Simulation summary

r2SCAN meta-GGA run on sodium strontium rhodium hydride NaSrRhH₆ (space group F4̄3m) finished: Na RMS displacement per axis at 0 K = 0.074 Å, Sr RMS displacement per axis at 0 K = 0.043 Å, Rh RMS displacement per axis at 0 K = 0.039 Å, H RMS displacement per axis at 0 K = 0.143 Å
r2SCAN+rVV10 run on antimony(V) fluoride (SbF₅) (space group C2/c) finished: Sb RMS displacement per axis at 0 K = 0.038 Å, F RMS displacement per axis at 0 K = 0.069 Å
r2SCAN meta-GGA run on Ba₂Si₅N₈ (space group Pmn2₁) finished: Ba RMS displacement per axis at 0 K = 0.035 Å, Si RMS displacement per axis at 0 K = 0.038 Å, N RMS displacement per axis at 0 K = 0.052 Å
r2SCAN+rVV10 run on GeS (space group P21/m) finished: Ge RMS displacement per axis at 0 K = 0.048 Å, S RMS displacement per axis at 0 K = 0.055 Å